| Formula | Symmetry | Theory | Remark | Total magnetic moment per atom [Bohr magnetons per atom] | measured |
|---|---|---|---|---|---|
| Ba₅GaI₄ | I4/m | r²SCAN+rVV10 | - | 0.00 | - |
| Ho3Cu4Ge4 | Immm | r2SCAN meta-GGA | 4f moments left out | 0.00 | - |
| Ti₂AsS | P6̄m2 | r2SCAN meta-GGA | - | 0.33 | - |
| Ba₂CuScO₄ | P4/mmm | r²SCAN+U+rVV10 | - | 0.00 | - |
| Ba₂MgCl₆ | P2₁/c | r²SCAN+rVV10 | - | 0.00 | - |
| ε-FeSi | P2₁3 | r²SCAN+rVV10 | the magnetic order is undecided | 0.00 | FeSi (phase not stated): saturation moment per atom 0.1 μB (5 K, disordered alloy, per Fe atom, magnetisation measurements) |
| LuCo2 | P63/mmc | r2SCAN meta-GGA | - | 0.86 | - |
| Pd₅Cu₂Al | Pbam | r2SCAN meta-GGA | - | 0.00 | - |